First-principles data

1. alpha-cristobalite SiO2 (101) surface carrying 4.9 × 10¹⁴ NH2/cm², band of the rock of CH3 bonded to Si (the 2nd highest in wavenumber of 3 such; 2 modes per cell) at the reacting site after the step N-H* + SiMe3(NMe2) → N-SiMe3* + HNMe2, simulation cell of 1.6 nm²: rev-vdW-DF2 (remark: not checked against measurements; one of several forms of this termination; the product may have lower forms) IR intensity per cell with the field normal to the surface 2.2 km/mol
2. adsorbate-free β-Si3N4(0001) surface, band of the C-H stretch of CH2 bonded to C and N (the 3rd highest in wavenumber of 3 such; one mode per cell) at the reacting site after the step Hf(NEtMe)4 → Hf(NEtMe)3* + NEtMe*, simulation cell of 1.5 nm²: rev-vdW-DF2 (remark: not checked against measurements; the product may have lower forms) IR intensity per cell with the field normal to the surface 6.8 km/mol
3. H-covered Si(001)-2×1, band of the twist of SiH2 bonded to two Si (2 modes per cell) at the reacting site before the step H* + H* → H2(g) (with one atom from each of two neighbouring top atoms that aren't dimerised (SiH-H and SiH-H); each site atom also has an outer H), 2.4 nm² cell: rev-vdW-DF2 (remark: not checked against measurements) IR intensity per cell with the field normal to the surface 0.0 km/mol
4. hydroxylated m-HfO2(-111) with 2.3 terminal and 2.3 bridging OH groups per nm², band of the bend of OH bonded to two Hf (the 2nd highest in wavenumber of 4 such; one mode per cell) at the reacting site after the step O-H* + SiMe3(NMe2) → O-SiMe3* + HNMe2, simulation cell of 1.3 nm²: r2SCAN+rVV10 (remark: not checked against measurements; the product may have lower forms) IR intensity per cell with the field normal to the surface 11 km/mol
5. Ge(100)-(2×1) surface made up of H–Ge–Ge–OH dimers with all OH groups on one side of the row, band of the Ge-O stretch of O bonded to Ge and Hf (mixed with the Hf-O stretch of O bonded to Ge and Hf; one mode per cell) at the reacting site after the step O-H* + HfCl4 → O-HfCl3* + HCl, simulation cell of 1.3 nm²: r2SCAN+rVV10 (remark: not checked against measurements; this method's intensities are noisy on Si and Ge, and weak ones by twofold or more; the product may have lower forms) IR intensity per cell with the field normal to the surface 1.1 km/mol
6. bare α-Al2O3(0001), band of the C-H stretch of CH3 bonded to N (the 3rd highest in wavenumber of 3 such; 2 modes per cell) at the reacting site after the step SiMe3(NMe2) → SiMe3* + NMe2*, 1.4 nm² cell: DFT (PBEsol) (remark: not checked against measurements; the product may have lower forms) IR intensity per cell with the field normal to the surface 9.5 km/mol